Simulation summary

interstitial C near the interface between nitrided SiO$_2$ and the polar faces of 4H-SiC, 1.8 Å into the amorphous SiO2 from interface 1, the Si face, (0001), of 4H-SiC against nitrided SiO2, bonded to 1 C + 1 H at charge +2, bonded to 1 C + 2 Si at charge -2 / HISS (remark: one site in one model; a metastable level in HSE06; the defect moves or rebonds away from this site; the same calculation in HSE06 missed its lab check) / Fermi level above the 4H-SiC VBM at which charge states +1 and 0 have equal formation energy: 0.75 eV